Computed values

SiI4 adsorbed on amorphous SiO2 with 4.1 OH per nm², coverage 0.69 per nm², intact / RPBE-D3//r2SCAN+rVV10 (remark: the same calculation in r2SCAN+rVV10 missed its lab check; one small patch, and a learned potential made the glass; the surface is metastable, as it has a lower form) / binding energy to the surface (negative if bound) -0.73 eV
Zr(NMe2)4 adsorbed on bare α-Al2O3(0001), coverage 0.73 per nm², intact / ωB97M-V//r2SCAN+rVV10 (remark: not checked against measurements) / binding energy to the surface (negative if bound) -6.64 eV